Simulation summary

1. cuprite Cu$_2$O: PBE+D3 computed E$_{gap}$ 0.56 eV; vs experiment: band gap = 2.1 eV (direct)
2. Ba$_4$BiSb (space group I4mm, #107), biaxial ε$_∥$ = -3%, (001) plane: r2SCAN meta-GGA computed E$_{gap}$ 0.00 eV
3. MoSTe (space group Cm), +3% uniaxial strain along [001]: PBE0@PBE computed E$_{gap}$ 1.54 eV
4. InCr3O4Cl4, sheet, +1.5% biaxial strain in its plane: HSE06 hybrid DFT computed E$_{gap}$ 3.62 eV
5. AlTaO4 (space group Cm), Cm order with 50% unlike pairs: HSE06 hybrid DFT computed E$_{gap}$ 5.15 eV
6. BaPbSn$_2$O$_6$ (space group Amm2, #38), biaxial ε$_∥$ = -4.5%, (100) plane: GLLB-SC computed E$_{gap}$ 3.60 eV
7. Al$_3$B$_3$N$_5$Sb (space group P3m1, #156): DFT-LDA computed E$_{gap}$ 0.00 eV
8. In2GaP2As (space group Imm2): HSE06 hybrid DFT computed E$_{gap}$ 1.27 eV
9. ordered Cd$_{0.2}$Zn$_{0.8}$Te (space group I$\bar{4}$m2, #119): HSE06 hybrid DFT computed E$_{gap}$ 1.80 eV
10. MoGe2 (space group Pnma): GGA-PBEsol computed E$_{gap}$ 0.00 eV; vs experiment: MoGe2 (phase not stated): band gap = 0 eV (metallic, no gap)
11. ordered Ga$_{0.2}$Al$_{0.8}$As (space group Cm, #8), ε = -3% along [001], all other strain components zero: PBE0@PBE computed E$_{gap}$ 2.41 eV
12. wurtzite Si$_{0.5}$Ge$_{0.5}$ (space group P6$_3$mc, #186), ε = -3.6% along [0001], all other strain components zero: GFN1-xTB (tight binding) computed E$_{gap}$ 0.21 eV; vs experiment: Si0.5Ge0.5 (alloy, amorphous): optical gap = 1.43 eV (film, hydrogenated a-Si,Ge:H, about 50 at.% Ge, magnetron sputtered, Tauc plot)
13. Li2NiZrS4 (space group P2/m): GGA-PBEsol computed E$_{gap}$ 0.00 eV
14. cristobalite-type BAsO$_4$, biaxial ε$_∥$ = +1.5%, (110) plane: HSE06@PBE computed E$_{gap}$ 6.46 eV
15. In$_5$Sn (space group R32, #155), biaxial ε$_∥$ = +1%, (0001) plane: r2SCAN+rVV10+SOC computed E$_{gap}$ 0.00 eV
16. Cs$_2$FI (space group P4/mbm, #127): GW (G0W0 from PBE) computed E$_{gap}$ 5.39 eV
17. CdZnC2S6 (space group R-3): r2SCAN+rVV10 computed E$_{gap}$ 0.78 eV
18. NaNCO (space group R3m, #160), uniaxial [0001] strain of +2.4%: PBE0 computed E$_{gap}$ 6.59 eV
19. ordered Al$_{0.25}$Ga$_{0.75}$Sb (space group P$\bar{4}$3m, #215), uniaxial [111] strain of -1.2%: r2SCAN meta-GGA computed E$_{gap}$ 0.42 eV
20. ordered Mg$_{0.5}$Cd$_{0.5}$SnO$_2$ (space group Pm, #6), pressure: 8 GPa: HSE06@PBE computed E$_{gap}$ 0.89 eV
21. CdSiNSb (space group P3m1), at 1.5 GPa: PBE0 computed E$_{gap}$ 0.87 eV
22. GaAlN2 (space group Pmc21): HSE06@PBE computed E$_{gap}$ 4.56 eV
23. MoCu5 (space group R-3c): r2SCAN+rVV10 computed E$_{gap}$ 0.00 eV
24. VTaGe$_2$ (space group Pmm2, #25): GGA-PBE computed E$_{gap}$ 0.00 eV